- HfTa₃C₂ (202̄1) (space group P3̄m1): r²SCAN WF 4.38 eV
- Ca₃Pt₂Si₂ (100) (space group Pbcm): r²SCAN WF 2.72 eV
- InSb (102) (space group P4/nmm): r2SCAN+rVV10 WF 4.60 eV [experiment: InSb (zinc blende, F-43m): work function 4.77 eV]
- Y₃IrO (130) (space group Cmcm): r²SCAN WF 3.29 eV